Simulation summary

According to MACE-MPA-0 (machine-learned potential), NiVPt [P4/mmm] (2 + 2 superlattice) has a bulk modulus B of 148 GPa.
According to PET-OMAD-S (machine-learned potential), Ba₄BiSb [I4mm, tetragonal] (1:1 superlattice) has a bulk modulus B of 23 GPa.
At the PET-MAD-S 1.6 (machine-learned potential) level, Hf3ZrSi2N2 [Pm] shows a bulk modulus B of 147 GPa.
At the GFN1-xTB (tight binding) level, zinc-blende SiGe [F-43m] (1 + 1 superlattice) shows a bulk modulus B of 76 GPa.
According to EAM (force field), TiWAl₂Co₂ [Imm2, orthorhombic] (1:1 superlattice) (remark: doubtful: it relaxed to a cell whose proportions differ from the given one's by over 8%) has a bulk modulus B of 145 GPa.
According to GFN1-xTB (tight binding), ordered Al₀.₅Ga₀.₅P [P4̄m2, tetragonal] (1:1 superlattice) has a bulk modulus B of 69 GPa.
At the SevenNet-l3i5 (machine-learned potential) level, Mg2PI [R3m] shows a bulk modulus B of 26 GPa.
At the r²SCAN+D3(BJ) level, B2 KCl [Pm-3m] shows a bulk modulus B of 25 GPa. Experiment gives KCl (Pm-3m) a bulk modulus of 28.7 GPa (8-coordinate, high-pressure phase).
According to PET-OMAD-S (machine-learned potential), B4AsPSb2 [R3m] (1 + 1 superlattice) has a bulk modulus B of 121 GPa.
At the PBEsol level, NaAgAu₂O₂ [Cmme, orthorhombic] (1:1 superlattice) shows a bulk modulus B of 63 GPa.
At the PBEsol level, BaAgAs [P63/mmc] shows a bulk modulus B of 52 GPa.
At the PET-OMat-S (machine-learned potential) level, RhNiCu [Imm2] shows a bulk modulus B of 187 GPa.
According to PBE+D3(BJ), BeBrCl [Ima2, orthorhombic] (1:1 superlattice) has a bulk modulus B of 11 GPa.
According to PET-OMAD-S (machine-learned potential), Nb₂PSbS₂ [Cm, monoclinic] has a bulk modulus B of 85 GPa.
At the PET-OMat-S (machine-learned potential) level, Ag₂YInTe₄ [I4̄, tetragonal] (1:1 superlattice) shows a bulk modulus B of 34 GPa.
At the MACE-MPA-0 (machine-learned potential) level, W₃Re [P4₂/mmc, tetragonal] shows a bulk modulus B of 327 GPa.
According to PBEsol, Mg₃AsP [P3m1, trigonal] (1:1 superlattice) has a bulk modulus B of 60 GPa.
At the SevenNet-0 (machine-learned potential) level, WTeO6 [R32] (2 + 2 superlattice) shows a bulk modulus B of 70 GPa.
At the SevenNet-l3i5 (machine-learned potential) level, NaAgSe [P4/nmm, tetragonal] (1:1 superlattice) shows a bulk modulus B of 35 GPa.
At the PBE+D3(BJ) level, SnGeSe4 [P-3m1] (1 + 1 superlattice) shows a bulk modulus B of 36 GPa.
According to MACE-MPA-0+D3(BJ) (machine-learned potential), MoWSe₂Te₂ [P6̄m2, hexagonal] (1:1 superlattice) has a bulk modulus B of 61 GPa.
At the PBEsol level, CdMgZn2Se4 [P3m1] shows a bulk modulus B of 56 GPa.
According to MACE-MPA-0 (machine-learned potential), TaVCo₆ [Cmme, orthorhombic] (2:2 superlattice) has a bulk modulus B of 210 GPa.
According to SevenNet-l3i5+D3(BJ) (machine-learned potential), HfZrTiSnO₈ [P2, monoclinic] (1:1 superlattice) has a bulk modulus B of 174 GPa.